When the gas-phase ion-pair formation e⁻ + Te(vinyl)Cl → Te(vinyl)⁺ + Cl⁻ + e⁻ is calculated with r²SCAN-D4//ωB97X-D3(BJ) (remark: not checked against measurements), the thermochemical threshold E_th(0 K) is 7.21 eV.
When the gas-phase dissociative electron attachment e⁻ + RuCpMe(CO)2 → RuCp(CO)2 + CH3⁻ is calculated with PBE0-D3(BJ)//ωB97X-D3(BJ) (remark: not checked against measurements), the thermochemical threshold E_th(0 K) is 2.34 eV.
When the gas-phase dissociative electron attachment e⁻ + SiMe2(OSiH3) → SiMe2⁻ + SiH3O is calculated with PBE0-D3(BJ)//ωB97X-D3(BJ) (remark: not checked against measurements), the thermochemical threshold E_th(0 K) is 4.01 eV.
We ran B2GP-PLYP-D3(BJ)//ωB97X-D3(BJ) on the gas-phase dissociative electron attachment e⁻ + MoHF4 → MoHF3⁻ + F (remark: not checked against measurements) and found that its thermochemical threshold E_th(0 K) is 2.40 eV.
When the gas-phase dissociative electron attachment e⁻ + MoH(CO) → MoH⁻ + CO is calculated with ωB97M-V//ωB97X-D3(BJ) (remark: not checked against measurements; a ground state's spin is unsure), the thermochemical threshold E_th(0 K) is 0.31 eV.
When the gas-phase dissociative electron attachment e⁻ + TiCl4(NMe3) → TiCl3(NMe3)⁻ + Cl is calculated with r²SCAN-D4//ωB97X-D3(BJ) (remark: not checked against measurements), the thermochemical threshold E_th(0 K) is 2.20 eV.
When electron-attachment-induced OH loss from gas-phase MoO₂Cl(OH) giving MoO₂Cl⁻ is calculated with r²SCAN-D4//ωB97X-D3(BJ) (remark: not checked against measurements; a ground state's spin is unsure), the thermochemical threshold E_th(0 K) is 2.34 eV.
When the gas-phase ion-pair formation e⁻ + TiCl(OH)3 → Ti(OH)3⁺ + Cl⁻ + e⁻ is calculated with ωB97M-V//ωB97X-D3(BJ) (remark: not checked against measurements), the thermochemical threshold E_th(0 K) is 7.94 eV.
We ran ωB97M-V//ωB97X-D3(BJ) on the gas-phase ion-pair dissociation e⁻ + RuHF₂ → RuF₂⁺ + H⁻ + e⁻ (remark: not checked against measurements) and found that its thermochemical threshold E_th(0 K) is 11.84 eV.
When the gas-phase ion-pair formation e⁻ + RhMe(CO)2 → Rh(CO)2⁺ + CH3⁻ + e⁻ is calculated with r²SCAN-D4//ωB97X-D3(BJ) (remark: not checked against measurements; a ground state's spin is unsure), the thermochemical threshold E_th(0 K) is 10.33 eV.
We ran B2GP-PLYP-D3(BJ)//ωB97X-D3(BJ) on dissociative electron attachment to gas-phase C(OH)₂ forming OH⁻ and C(OH) (remark: not checked against measurements) and found that its thermochemical threshold E_th(0 K) is 2.84 eV.
When the gas-phase DEA reaction WF(NH₂) + e⁻ → W(NH₂)⁻ + F is calculated with CCSD(T)//ωB97X-D3(BJ) (remark: not checked against measurements; a ground state's spin is unsure), the thermochemical threshold E_th(0 K) is 5.39 eV.
We ran r²SCAN-D4//ωB97X-D3(BJ) on the process COBr(g) + e⁻ → CBr(g) + O⁺(g) + 2e⁻ (remark: not checked against measurements) and found that its thermochemical threshold E_th(0 K) is 21.36 eV.
We ran r²SCAN-D4//ωB97X-D3(BJ) on the gas-phase dissociative electron attachment e⁻ + RhCp(CO) → Rh(CO) + Cp⁻ (remark: not checked against measurements; a ground state's spin is unsure) and found that its thermochemical threshold E_th(0 K) is 1.34 eV.
We ran ωB97M-V//ωB97X-D3(BJ) on the gas-phase dissociative ionization e⁻ + CH2tBu → Me2C=CH2 + CH3⁺ + 2 e⁻ (parent molecule: neopentyl radical) (remark: not checked against measurements) and found that its thermochemical threshold E_th(0 K) is 10.57 eV.
When the gas-phase dissociative ionization e⁻ + SiMeF3 → SiF3⁺ + CH3 + 2 e⁻ is calculated with CCSD(T)//ωB97X-D3(BJ) (remark: not checked against measurements), the thermochemical threshold E_th(0 K) is 13.45 eV.
We ran PBE0-D3(BJ)//ωB97X-D3(BJ) on the EI fragmentation RhCl(PF₃)₂ + e⁻ → [PF₃]⁺ + RhCl(PF₃) + 2e⁻ (gas phase) (remark: not checked against measurements; a ground state's spin is unsure) and found that its thermochemical threshold E_th(0 K) is 13.17 eV.
We ran PBE0-D3(BJ)//ωB97X-D3(BJ) on the gas-phase ion-pair formation e⁻ + SiClBrI → SiBrI⁺ + Cl⁻ + e⁻ (remark: not checked against measurements) and found that its thermochemical threshold E_th(0 K) is 8.35 eV.
We ran PBE0-D3(BJ)//ωB97X-D3(BJ) on the process SnCl₂(g) + e⁻ → SnCl(g) + Cl⁺(g) + 2e⁻ (remark: not checked against measurements) and found that its thermochemical threshold E_th(0 K) is 16.89 eV.
When e + NiHBr → H + NiBr+ + 2e (dissociative ionization, gas phase) is calculated with PBE0-D3(BJ)//ωB97X-D3(BJ) (remark: not checked against measurements; a ground state's spin is unsure), the thermochemical threshold E_th(0 K) is 11.15 eV.
We ran ωB97M-V//ωB97X-D3(BJ) on e + GaCl₂(NSi₂H₆) → Cl + GaCl(NSi₂H₆)+ + 2e (dissociative ionization, gas phase) (remark: not checked against measurements) and found that its thermochemical threshold E_th(0 K) is 11.57 eV.
When the gas-phase ion-pair dissociation e⁻ + RuOBr₄ → RuOBr₃⁺ + Br⁻ + e⁻ is calculated with r²SCAN-D4//ωB97X-D3(BJ) (remark: not checked against measurements), the thermochemical threshold E_th(0 K) is 6.82 eV.
We ran r²SCAN-D4//ωB97X-D3(BJ) on the gas-phase dissociative electron attachment e⁻ + ZrCl2(NMe2)2 → ZrCl2(NMe2)⁻ + NMe2 (remark: not checked against measurements) and found that its thermochemical threshold E_th(0 K) is 2.98 eV.
When the gas-phase EI fragmentation pathway MoBr₂(CO) + e⁻ → [MoBr₂]⁺ + CO + 2e⁻ is calculated with ωB97M-V//ωB97X-D3(BJ) (remark: not checked against measurements), the thermochemical threshold E_th(0 K) is 9.57 eV.